First-principles data

ZrNb2WN4 [No. 156], (11-20) slab, 4.5 Å thin film / PET-OMAD-S (machine-learned potential) / surface energy σ: 2.2 J/m^2